Computed values

Q: What does DFT (r2SCAN) give for an In atom (with a share of the trapped electrons; neighbours O at 2.16, 2.20, 2.22 and 2.22 Å; nearest metal In at 2.87 Å; 2.96 Å from the defect) at an O vacancy holding one H (charge -1; as H on metal; the missing O was bonded to 1 In and 2 Ga; nearest metals Ga at 1.8 Å, In at 2.1 Å, Ga at 2.4 Å, In at 3.0 Å and Ga at 3.6 Å) in amorphous ternary oxide containing indium and gallium in a mole ratio of 1 to 2 (remark: not checked against measurements; a learned potential made the glass; it may ionize in a larger cell; metals trap two of the electrons, and in HSE06 such forms are almost never as stable as charge +1; without the cell's charged background, about 0.2 eV higher per unit of positive charge; with the core hole its sign may differ)?
A: The In 1s binding energy shift without final-state effects, relative to the In average in the defect-free film is 0.08 eV and the change in the atom's initial-state In 1s binding energy on introducing the defect is -0.46 eV.

Q: What does DFT (r2SCAN) give for an In atom (with a share of the trapped electrons; neighbours O at 2.16, 2.28 and 2.52 Å; nearest metal Ga at 3.02 Å; 2.48 Å from the defect) at interstitial H (charge -1; as a hydroxyl; nearest metals In at 2.5 Å, Zn at 2.6 Å, In at 2.7 Å, In at 2.7 Å and Zn at 2.8 Å) in amorphous In-Ga-Zn oxide (In:Ga:Zn = 1:2:1) (remark: not checked against measurements; a learned potential made the glass; it may ionize in a larger cell; metals trap two of the electrons, and in HSE06 such forms are almost never as stable as charge +1; includes a lasting rearrangement of the glass; without the cell's charged background, about 0.2 eV higher per unit of positive charge; with the core hole its sign may differ)?
A: The In 1s binding energy shift without final-state effects, relative to the In average in the defect-free film is 0.20 eV and the change in the atom's initial-state In 1s binding energy on introducing the defect is 0.13 eV.

Task: estimate the DFT (r2SCAN) result for an In atom (with a share of the trapped electrons; neighbours O at 2.13, 2.20, 2.24, 2.25 and 2.36 Å; nearest metal Ga at 2.97 Å; 2.1 Å from the defect) at an O vacancy with one H 2.4 Å away (charge -1; as H on metal; the missing O was bonded to 3 In and 1 Ga; the metals nearest to the vacant site are Ga at 1.4 Å, In at 1.9 Å, In at 2.1 Å, In at 2.5 Å and Ga at 3.4 Å) in glassy InGaZnO4 (remark: not checked against measurements; a learned potential made the glass; it may ionize in a larger cell; metals trap two of the electrons, and in HSE06 such forms are almost never as stable as charge +1; without the cell's charged background, about 0.2 eV higher per unit of positive charge; with the core hole its sign may differ).
Answer: In 1s binding energy shift without final-state effects, relative to the In average in the defect-free film 0.08 eV and change in the atom's initial-state In 1s binding energy on introducing the defect 0.31 eV

Task: estimate the DFT (r2SCAN) result for an In atom (bonded to 4 O; 3.60 Å from the defect) at an O vacancy holding one H (charge -1; as H on metal; the missing O was bonded to 3 In and 1 Ga; nearest metals In at 2.1 Å, In at 2.2 Å, Ga at 2.5 Å, In at 2.7 Å and In at 3.6 Å) in amorphous ternary oxide containing indium and gallium in a mole ratio of 3 to 1 (remark: not checked against measurements; a learned potential made the glass; it may ionize in a larger cell; metals trap two of the electrons, and in HSE06 such forms are almost never as stable as charge +1; without the cell's charged background, about 0.2 eV higher per unit of positive charge; with the core hole its sign may differ).
Answer: In 1s binding energy shift without final-state effects, relative to the In average in the defect-free film 0.18 eV and change in the atom's initial-state In 1s binding energy on introducing the defect -0.07 eV

Task: estimate the DFT (r2SCAN) result for an In atom (bonded to 5 O; 3.48 Å from the defect) at an O vacancy holding two H (charge 0; as two H on metals; the missing O was bonded to 2 In and 1 Zn; nearest metals Zn at 1.9 Å, In at 2.2 Å, In at 2.4 Å, Zn at 3.2 Å and In at 3.4 Å) in amorphous ternary oxide containing indium and zinc in a mole ratio of 5 to 1 (remark: not checked against measurements; a learned potential made the glass; the structure isn't a minimum in HSE06; with the core hole its sign may differ).
Answer: In 1s binding energy shift without final-state effects, relative to the In average in the defect-free film 0.23 eV and change in the atom's initial-state In 1s binding energy on introducing the defect -0.18 eV

Task: estimate the DFT (r2SCAN) result for an In atom (bonded to 5 O; to 6 O without the defect; 2.64 Å from the defect) at an O vacancy (charge 0; the missing O was bonded to 2 In and 1 Ga; nearest metals Ga at 1.6 Å, In at 1.9 Å, In at 2.6 Å, Ga at 3.1 Å and In at 3.6 Å) in amorphous ternary oxide containing indium and gallium in a mole ratio of 2 to 1 (remark: not checked against measurements; a learned potential made the glass; with the core hole its sign may differ).
Answer: In 1s binding energy shift without final-state effects, relative to the In average in the defect-free film -0.01 eV and change in the atom's initial-state In 1s binding energy on introducing the defect 0.17 eV

Q: What does DFT (r2SCAN) give for an In atom (bonded to 5 O; to 6 O without the defect; 2.55 Å from the defect) at an O vacancy (charge +2; the missing O was bonded to 2 In and 2 Zn; nearest metals Zn at 2.2 Å, In at 2.5 Å, In at 2.6 Å, Zn at 2.7 Å and Zn at 3.1 Å) in amorphous ternary oxide containing indium and zinc in a mole ratio of 1 to 2 (remark: not checked against measurements; a learned potential made the glass; without the cell's charged background, about 0.2 eV higher per unit of positive charge; with the core hole its sign may differ)?
A: The In 1s binding energy shift without final-state effects, relative to the In average in the defect-free film is 0.28 eV and the change in the atom's initial-state In 1s binding energy on introducing the defect is 0.47 eV.

Q: What does DFT (r2SCAN) give for an In atom (bonded to 6 O; 2.60 Å from the defect) at interstitial H (charge +1; as a hydroxyl; nearest metals Zn at 2.4 Å, Zn at 2.4 Å, Zn at 2.6 Å, In at 2.6 Å and In at 2.9 Å) in amorphous ternary oxide containing indium and zinc in a mole ratio of 1 to 3 (remark: not checked against measurements; a learned potential made the glass; without the cell's charged background, about 0.2 eV higher per unit of positive charge; with the core hole its sign may differ)?
A: The In 1s binding energy shift without final-state effects, relative to the In average in the defect-free film is -0.11 eV and the change in the atom's initial-state In 1s binding energy on introducing the defect is 0.06 eV.

Task: estimate the DFT (r2SCAN) result for an In atom (bonded to 6 O; 3.56 Å from the defect) at an O vacancy (charge +2; the missing O was bonded to 3 In and 2 Zn; nearest metals In at 2.3 Å, Zn at 2.5 Å, In at 2.5 Å, Zn at 2.5 Å and In at 2.6 Å) in amorphous oxide with a metal composition of In:Ga:Zn = 4:1:1 (remark: not checked against measurements; a learned potential made the glass; includes a lasting rearrangement of the glass; without the cell's charged background, about 0.2 eV higher per unit of positive charge; with the core hole its sign may differ).
Answer: In 1s binding energy shift without final-state effects, relative to the In average in the defect-free film -0.38 eV and change in the atom's initial-state In 1s binding energy on introducing the defect 0.06 eV

Q: What does DFT (r2SCAN) give for an In atom (bonded to 5 O; 3.18 Å from the defect) at two interstitial H from a split H2 (charge 0; as one H on metal and a hydroxyl; the metals nearest to either H are In at 1.7 Å, Zn at 2.5 Å, Ga at 2.6 Å, In at 2.6 Å and Ga at 3.0 Å) in amorphous oxide with a metal composition of In:Ga:Zn = 2:1:1 (remark: not checked against measurements; a learned potential made the glass; the structure isn't a minimum in HSE06; with the core hole its sign may differ)?
A: The In 1s binding energy shift without final-state effects, relative to the In average in the defect-free film is 0.18 eV and the change in the atom's initial-state In 1s binding energy on introducing the defect is -0.06 eV.

Task: estimate the DFT (r2SCAN) result for an In atom (bonded to 5 O; 2.93 Å from the defect) at an O vacancy (charge +2; the missing O was bonded to 3 In and 1 Zn; nearest metals In at 2.5 Å, In at 2.6 Å, Zn at 2.7 Å, In at 2.9 Å and In at 3.4 Å) in amorphous oxide with a metal composition of In:Ga:Zn = 3:1:1 (remark: not checked against measurements; a learned potential made the glass; without the cell's charged background, about 0.2 eV higher per unit of positive charge; with the core hole its sign may differ).
Answer: In 1s binding energy shift without final-state effects, relative to the In average in the defect-free film 0.33 eV and change in the atom's initial-state In 1s binding energy on introducing the defect 0.38 eV

Task: estimate the DFT (r2SCAN) result for an In atom (bonded to 5 O; to 6 O without the defect; 2.81 Å from the defect) at an O vacancy (charge +2; the missing O was bonded to 2 In and 2 Zn; nearest metals Zn at 2.1 Å, Zn at 2.2 Å, In at 2.3 Å, In at 2.8 Å and In at 3.3 Å) in amorphous ternary oxide containing indium and zinc in a mole ratio of 1 to 1 (remark: not checked against measurements; a learned potential made the glass; without the cell's charged background, about 0.2 eV higher per unit of positive charge; with the core hole its sign may differ).
Answer: In 1s binding energy shift without final-state effects, relative to the In average in the defect-free film 0.04 eV and change in the atom's initial-state In 1s binding energy on introducing the defect 0.45 eV

Q: What does DFT (r2SCAN) give for an In atom (bonded to 5 O and 1 H; to 6 O without the defect; 2.15 Å from the defect) at an O vacancy holding one H (charge +1; as H on metal; the missing O was bonded to 4 In; nearest metals In at 2.0 Å, In at 2.2 Å, In at 2.2 Å, In at 2.3 Å and Ga at 3.3 Å) in amorphous oxide with a metal composition of In:Ga:Zn = 3:2:1 (remark: not checked against measurements; a learned potential made the glass; without the cell's charged background, about 0.2 eV higher per unit of positive charge; with the core hole its sign may differ)?
A: The In 1s binding energy shift without final-state effects, relative to the In average in the defect-free film is 0.42 eV and the change in the atom's initial-state In 1s binding energy on introducing the defect is 0.41 eV.

Task: estimate the DFT (r2SCAN) result for an In atom (bonded to 6 O; 3.49 Å from the defect) at interstitial H (charge -1; as a hydroxyl; nearest metals In at 2.6 Å, In at 2.7 Å, In at 2.9 Å, In at 3.2 Å and In at 3.2 Å) in amorphous In2O3 (remark: not checked against measurements; a learned potential made the glass; metals trap two of the electrons, and in HSE06 such forms are almost never as stable as charge +1; includes a lasting rearrangement of the glass; without the cell's charged background, about 0.2 eV higher per unit of positive charge; with the core hole its sign may differ).
Answer: In 1s binding energy shift without final-state effects, relative to the In average in the defect-free film 0.00 eV and change in the atom's initial-state In 1s binding energy on introducing the defect 0.08 eV

Q: What does DFT (r2SCAN) give for an In atom (bonded to 5 O; to 6 O without the defect; 3.14 Å from the defect) at an O vacancy holding two H (charge 0; as two H on metals; the missing O was bonded to 3 Ga; nearest metals Ga at 1.9 Å, Ga at 1.9 Å, Ga at 2.1 Å, Ga at 3.1 Å and Ga at 3.6 Å) in amorphous ternary oxide containing indium and gallium in a mole ratio of 1 to 5 (remark: not checked against measurements; a learned potential made the glass; with the core hole its sign may differ)?
A: The In 1s binding energy shift without final-state effects, relative to the In average in the defect-free film is -0.15 eV and the change in the atom's initial-state In 1s binding energy on introducing the defect is -0.05 eV.

Q: What does DFT (r2SCAN) give for an In atom (bonded to 5 O; 3.71 Å from the defect) at an O vacancy holding one H (charge +1; as H on metal; the missing O was bonded to 4 In; nearest metals In at 1.9 Å, In at 2.1 Å, In at 2.4 Å, In at 2.6 Å and In at 3.3 Å) in amorphous ternary oxide containing indium and zinc in a mole ratio of 2 to 1 (remark: not checked against measurements; a learned potential made the glass; without the cell's charged background, about 0.2 eV higher per unit of positive charge; with the core hole its sign may differ)?
A: The In 1s binding energy shift without final-state effects, relative to the In average in the defect-free film is -0.10 eV and the change in the atom's initial-state In 1s binding energy on introducing the defect is 0.07 eV.